compound; symmetry; case; theory; result
Ti3Te2; I4/mmm; (001) surface; r2SCAN+rVV10; WF 4.14 eV
InAl15C4O16; Pm; -; r²SCAN; E_form -2.40 eV/atom